Computed values

r2SCAN+rVV10 gives a free-standing rutile (P42/mnm) TiO2(110) slab with 4 cation layers (2×1 cell, with 4 H2O taken up on each face per 38 Å² cell) (remark: not checked against measurements; some molecules are loosely bound and turn easily; sensitive to the arrangement of H; the k-mesh can miss a band edge) an ionization energy averaged over both surfaces of 6.59 eV, an electron affinity referenced to the mean vacuum level of the two surfaces of 4.19 eV and a calculated bandgap energy (counting any surface states) of 2.40 eV. one-shot HSE06 on r2SCAN+rVV10 orbitals and geometries gives a free-standing (-101) film of 8 cation layers cut from monoclinic (P21/c) ZrO2 (in-plane lattice relaxed, with areas as cut, bare) (remark: this method missed its lab check; the k-mesh can miss a band edge) an ionisation energy from the bulk band edge (mean of both faces) of 7.55 eV. one-shot HSE06 on r2SCAN+rVV10 orbitals and geometries predicts that a free-standing (100) film of 3 cation layers cut from tetragonal (P42/nmc) Hf0.5Zr0.5O2 (indexed on a 3.6 × 3.6 × 5.2 Å cell, Hf and Zr in alternate planes, bare) (remark: not checked against measurements; the film left that phase as it relaxed, and what it became depends on the search; the k-mesh can miss a band edge) has an ionisation energy on the higher-vacuum-level side of 7.79 eV, an ionization energy of the surface with the lower vacuum level of 7.69 eV, an electron affinity of the surface with the higher vacuum level of 2.56 eV, an electron affinity of the surface with the lower vacuum level of 2.46 eV and a calculated bandgap energy (counting any surface states) of 5.23 eV. r2SCAN+rVV10 predicts that a slab model of the monoclinic HfO2 (001) surface (P21/c, free-standing, 4 cation layers) (bare) (remark: not checked against measurements; the k-mesh can miss a band edge) has an ionization energy averaged over both surfaces of 7.41 eV, an electron affinity referenced to the mean vacuum level of the two surfaces of 3.21 eV and a calculated bandgap energy (counting any surface states) of 4.19 eV. r2SCAN+rVV10 gives a free-standing (11-20) film of 10 cation layers cut from wurtzite (P63mc) ZnO (with 1 × (O added as a peroxide) on each face per 29 Å² cell) (remark: not checked against measurements; the k-mesh can miss a band edge) an ionization energy averaged over both surfaces of 6.33 eV, an electron affinity referenced to the mean vacuum level of the two surfaces of 5.14 eV and a calculated bandgap energy (counting any surface states) of 1.19 eV. r2SCAN+rVV10 predicts that c-CeO2(110) (fluorite, Fm-3m, free-standing slab, 8 cation layers) (bare) (remark: the same calculation in HSE06 missed its lab check; the k-mesh can miss a band edge) has an ionisation energy from the bulk band edge (mean of both faces) of 5.51 eV.